Simulation summary

compound, space group, theory, mixing energy relative to Al₂PAs and Ga₂PAs in the Pmn21 structure [meV/atom]
ordered Al₀.₇₅Ga₀.₂₅P₀.₅As₀.₅, Pm, DFT-LDA, -0.361